Compound & Space group & System & Method & Remark & Result \\
\hline
monoclinic As$_{2}$Se$_{3}$ & P2$_{1}$/c & nitrogen replacing selenium, site 4e (2 × As, mean bond length 2.41 Å) & DD-RSH-CAM & this method missed its lab check & most positive thermodynamically stable charge state 1 e; lower limit of the stable charge states -1 e \\
surface reaction Si(CH$_{3}$)$_{2}$(OH)_ads → Si(CH$_{3}$)(OH)_ads + CH$_{3}$_ads over Ru(0001) & - & - & harmonic transition-state theory on rev-vdW-DF2 & this method missed its lab check on barriers & log10 of the rate constant of the forward reaction in s⁻¹ at 200 °C 10.0; log10 of the rate constant of the forward reaction in s⁻¹ at 300 °C 10.5; log10 of the rate constant of the forward reaction in s⁻¹ at 400 °C 10.8; log10 of the reverse rate constant in s⁻¹ at 300 °C, per site at unit coverages 6.3 \\
Rh$_{2}$Si & Pnma & migration of a lattice Rh atom into a neighboring V_Rh site, 2.8 Å hop, Δr = (-0.37, 0, 0.27) in fractional coordinates, Rh 4c site (NN Si, 2.47 Å) → Rh 4c site (NN Si, 2.39 Å) & RPBE + a wind-force scattering model & the same calculation in r2SCAN missed its lab check; its sign is often wrong in transition metals & electromigration wind-force coefficient K, Z*$_{wind}$ × ρ, with j parallel to the jump vector (negative = force in the direction of electron flow) -119 μΩ·cm \\
gas-phase dissociation GaMe2(SiH3) → GaMe(SiH3) + CH3 & - & - & ωB97M-V//ωB97X-D3(BJ) & not checked against measurements & ΔE$_{diss}$(0 K) 3.14 eV \\
OH-terminated amorphous HfO$_{2}$ (6.7 OH nm⁻²) & - & MoO2Cl2 adsorbed on a full inhibitor layer of (dimethylamino)trimethylsilane (bound by SiMe3(NMe2) + H* → SiC3H9* + C2H7N; 2.5 per nm²), less one molecule per cell,, supercell area of 1.19 nm² & transition-state theory on HSE06-D3(BJ)//r2SCAN+rVV10 & not checked against measurements; one patch of a glass that a learned potential made; with estimated vibrations & Arrhenius parameter E$_{a}$ of molecular desorption at 400 °C 1.72 eV; log10 of the molecular desorption rate constant in s⁻¹ at 250 °C 2.1; log10 of the molecular desorption rate constant in s⁻¹ at 400 °C 5.8; log10 of the molecular desorption rate constant in s⁻¹ at 550 °C 8.1 \\
H interstitial near the interface between HfO$_{2}$/SiO$_{2}$ and Si$_{0.75}$Ge$_{0.25}$(001) strained to Si & - & 0.7 Å into the amorphous SiO2 from interface 4, the lower (001) face of Si0.75Ge0.25 against SiO2, bonded to 1 O at charge +1, bonded to 1 Si at charge -1 & HISS & one site in one model; shallow levels aren't counted; its depth differs with its charge & equilibrium trap charge state with the Fermi level at E$_{v}$ of Si$_{0.75}$Ge$_{0.25}$ 1 e; stable charge state at the CBM of Si$_{0.75}$Ge$_{0.25}$ -1 e \\
reaction Rh(acac)3* → Rh(CH3C(O)CHC(CH2)O)(acac)2* + H* on Rh(111) precovered with 2.5 CH3 per nm² & - & 1.57 nm² cell, acac: acetylacetonate & harmonic transition-state theory on RPBE//rev-vdW-DF2 & the search may have missed a lower arrangement of the layer; may be too fast, as any rise to the separated fragments isn't counted; the reactant is unbound in this method, so this means little & log10 of the rate constant of the forward reaction in s⁻¹ at 200 °C 12.9; log10 of the rate constant of the forward reaction in s⁻¹ at 300 °C 13.1; log10 of the rate constant of the forward reaction in s⁻¹ at 400 °C 13.1 \\
polar orthorhombic Hf$_{0.5}$Zr$_{0.5}$O$_{2}$ with Ge substituting for 6.25% of the cations & - & (001) layer biaxially strained by 0%, one Hf$_{15}$Zr$_{15}$Ge$_{2}$O$_{64}$ quasirandom cell, no configurational averaging & r2SCAN+rVV10 & - & Bader charge of Ge (average) 2.52 e; Bader charge of Hf (average) 2.73 e; Bader charge of Zr (average) 2.69 e; Bader charge of O (average) -1.35 e \\
ScCd7 & Cmcm & r2SCAN structure, axes a < c < b & LAK & - & average carrier speed at the Fermi level 6.79 ×10⁵ m/s \\
β-Si$_{3}$N$_{4}$(0001) surface with 6.0 NH$_{2}$/nm² and 6.0 NH/nm² & - & reaction N-H* + Hf(OMe)4 → N-Hf(OMe)3* + MeOH (first ligand exchange), surface supercell of 1.50 nm² & transition-state theory on r2SCAN+rVV10 & this method missed its lab check on barriers; the products lie above the transition state & base-10 logarithm of the rate constant (s⁻¹) at 100 °C, with the adsorbed state as the initial state 3.7; base-10 logarithm of the rate constant (s⁻¹) at 200 °C, with the adsorbed state as the initial state 5.6; base-10 logarithm of the rate constant (s⁻¹) at 300 °C, with the adsorbed state as the initial state 6.9; base-10 logarithm of the rate constant (s⁻¹) at 400 °C, with the adsorbed state as the initial state 7.8 \\
hydroxylated α-Al$_{2}$O$_{3}$(0001) surface with 15.3 bridging OH groups per nm² & - & Ga atom (bonded to 3 F, and to O of the surface) of intact adsorbed GaF3, surface coverage 0.73 nm⁻² & r2SCAN ΔSCF on r2SCAN+rVV10 geometries & not checked against measurements & ΔE$_{B}$(Ga 2p3/2) relative to Ga bound to 3 F in GaF$_{3}$(g) -4.00 eV; ΔBE_initial(Ga 2p3/2) vs. Ga bonded to 3 F in GaF$_{3}$(g) -2.54 eV; screening contribution to the Ga 2p3/2 binding energy shift with respect to Ga bound to 3 F atoms in gaseous GaF$_{3}$ -1.46 eV \\
amorphous In-Ga oxide (In:Ga = 3:1) & - & O atom (bonded to 3 In; to 4 In without the defect; 3.23 Å from the defect) at interstitial H (charge +1; as a hydroxyl; nearest metals Ga at 2.4 Å, In at 2.5 Å, Ga at 2.5 Å, In at 2.6 Å and In at 3.3 Å) & LAK on r2SCAN geometries & such values missed their lab check; a learned potential made the glass & nuclear quadrupole coupling constant C_Q of ¹⁷O 4.82 MHz \\
an adlayer of vtms on Cu(111) & - & 0.9 nm² cell, vtms: vinyltrimethylsilane, SiC5H12 & rev-vdW-DF2 & - & WF at 1.1 per nm² 4.13 eV; q$_{Bader}$ per adsorbate (average, 1.1 nm⁻²) -0.09 e; WF at 2.2 per nm² 3.76 eV; q$_{Bader}$ per adsorbate (average, 2.2 nm⁻²) -0.12 e \\
unsupported (110) nanosheet of 5 cation layers taken from cubic rock-salt GaN (Fm-3m) & - & adsorbate-free & r2SCAN+rVV10 & not checked against measurements; it may have no barrier to the lower form; only metastable & σ$_{surf}$ along the 2.98 Å cell vector (tension-positive convention) -4.48 N/m; in-plane surface stress normal to the 2.98 Å lattice vector (positive = tensile) 8.15 N/m; absolute value of the shear surface stress τ$_{xy}$ with x parallel to the 2.98 Å lattice vector 0.04 N/m \\
*AlHF$_{2}$ → *AlF$_{2}$ + *H on the Al/Ir-terminated IrAl(110) facet & - & - & rev-vdW-DF2 & - & d$_{TS}$(Al-H), breaking bond 3.06 Å; rigid-slab imaginary frequency at the first-order saddle point, given as a positive number 86 cm-1; Bader charge on the adsorbate in the transition state (net) 0.26 e; zero-point energy correction to the forward activation energy -0.07 eV \\
V-doped 2H-WS$_{2}$ (P63/mmc) with 4.17% of W sites substituted (7.7×10²⁰ cm⁻³) & - & layered bulk, periodic dopants (q = 0), undoped r2SCAN+rVV10 cell, w/o SOC & TASK on r2SCAN+rVV10 geometries & not checked against measurements & centroid of the V d resonance in the conduction band with respect to the VBM 1.82 eV; E$_{min}$ − E$_{VBM}$ for the V d level in the conduction band 1.34 eV; maximum energy of the V d band within the conduction band (VBM = 0) 1.95 eV; degree of filling of the V d-derived band lying in the conduction band 0.0 %; proportion of the vanadium d level in the conduction band residing on vanadium 35 % \\
slab model of the orthorhombic Pca21 Hf$_{0.5}$Zr$_{0.5}$O$_{2}$ (111) surface (free-standing, 2 cation layers) & - & [001] polar axis, Hf and Zr on alternating atomic planes, H$_{2}$O adsorbed on both surfaces at 4 per 45 Å² each & r2SCAN+rVV10 & not checked against measurements & mean bond distance from O to its 3 nearest-neighbor cations at the surface the polarization points away from 2.11 Å; average Bader charge of O bonded to 3 cations at the negative polar face -1.32 e; mean bond distance from O to its 4 nearest-neighbor cations at the surface the polarization points away from 2.19 Å; average Bader charge of O bonded to 4 cations at the negative polar face -1.34 e; d$_{avg}$(OH–cation) for 1-coordinate OH at the negative polar surface 2.06 Å; Bader charge averaged over OH species bonded to 1 cation at the surface with negative bound charge -0.66 e \\
loss of OH⁺ from gaseous CuCl(OH)⁺ to leave neutral CuCl & - & - & ωB97M-V//ωB97X-D3(BJ) & not checked against measurements; the double hybrid and the other functionals disagree; unsure, as CCSD(T) disagrees; a ground state's spin is unsure & ΔE of dissociation at 0 K 4.72 eV \\
insertion channel of the gas-phase SiCl$_{2}$ + BBr$_{3}$ reaction leading to BBr$_{2}$SiBrCl$_{2}$ & - & - & PBE0-D3(BJ)//ωB97X-D3(BJ) & the same calculation in ωB97M-V missed its lab check on activation energies & activation enthalpy ΔH‡ at 298 K for the singlet pathway from isolated reactants -15.1 kJ mol⁻¹ \\
a-InGaZnO (In:Ga:Zn = 3:1:1) & - & Ga atom (neighbours O at 1.84, 1.88 and 1.89 Å; H at 1.59 Å; nearest metal Ga at 2.88 Å; 1.59 Å from the defect) at an O vacancy holding one H (charge -1; as H on metal; the missing O was bonded to 2 In and 1 Ga; nearest metals Ga at 1.9 Å, In at 2.2 Å, In at 2.5 Å, In at 3.5 Å and In at 3.7 Å) & r²SCAN & such values missed their lab check; a learned potential made the glass; it may ionize in a larger cell; metals trap two of the electrons, and in HSE06 such forms are almost never as stable as charge +1 & ⁷¹Ga quadrupolar coupling constant C_Q 16.7 MHz; asymmetry parameter η of the electric field gradient tensor 0.80 \\
gas-phase ligand exchange between Al(CH$_{3}$)$_{2}$Cl and SiH$_{2}$Cl$_{2}$ to form AlH(CH$_{3}$)Cl and SiHCl$_{2}$CH$_{3}$ & - & - & ωB97M-V//ωB97X-D3(BJ) & - & Eckart tunnelling factor κ at 100 °C for the highest TS 1; Eckart tunnelling factor κ at 200 °C for the highest TS 1; Eckart tunnelling factor κ at 300 °C for the highest TS 1; Eckart tunnelling factor κ at 400 °C for the highest TS 1 \\
amorphous phase of InGaZnO$_{4}$ (270 K/ps quench) & - & Ga atom (bonded to 5 O; 3.90 Å from the defect) at interstitial H (charge +1; as a hydroxyl; nearest metals Zn at 2.2 Å, Ga at 2.4 Å, Zn at 2.6 Å, Zn at 2.7 Å and In at 2.7 Å) & HSE06 on r2SCAN geometries & such values missed their lab check; a learned potential made the glass & ⁷¹Ga quadrupolar coupling constant C_Q -18.0 MHz \\
Cl on Sb's site in free-standing monolayer antimonene (buckled honeycomb) & - & - & HSE & depends on the cell's size; the same atoms are lower as another defect; not checked against measurements & ΔH$_{f}$(q = 0) vs Cl$_{2}$ gas and solid Sb 0.08 eV; formation energy when neutral (with Sb from the monolayer itself and the rest from the elements) 0.14 eV \\
the aqueous equilibrium [Mn(NO3)(H2O)5]⁺ ⇌ [Mn(NO3)(OH)(H2O)4] + H⁺ & - & ligand, in any protonation state: nitrate & PBE0-D3(BJ)/SMD//B3LYP-D4 with 12 explicit outer waters & the same calculation in ωB97M-V/SMD missed its lab check; the method's mean absolute error on like measurements is 2.2 log units & ionisation constant pKa at 25 °C 5.5 \\